| crystal | space group | functional | result |
|---|---|---|---|
| K3TaO4 | Fmm2 | DFT-r2SCAN | energy separation ΔE to the next valence band 0.02 eV |
| TiZn7 | R-3m | DFT-r2SCAN | average QTAIM charge of Ti 1.22 e; average QTAIM charge of Zn -0.17 e |
| K3LiSi4 | Pnma | DFT-r2SCAN | B/G 2.47; speed of sound (longitudinal) 4.21 km s⁻¹; shear sound velocity 2.16 km s⁻¹; Debye-averaged speed of sound 2.42 km s⁻¹; θD 236 K; minimal lattice thermal conductivity (k_min) 0.51 W m⁻¹ K⁻¹ |
| Sr16Ti12O39 | P1 | r2SCAN+U | 11 component of the elastic stiffness tensor in Voigt notation 273 GPa; 12 component of the elastic stiffness tensor in Voigt notation 84.2 GPa; 13 component of the elastic stiffness tensor in Voigt notation 90.3 GPa; 22 component of the elastic stiffness tensor in Voigt notation 262 GPa; 23 component of the elastic stiffness tensor in Voigt notation 89.9 GPa; 33 component of the elastic stiffness tensor in Voigt notation 265 GPa |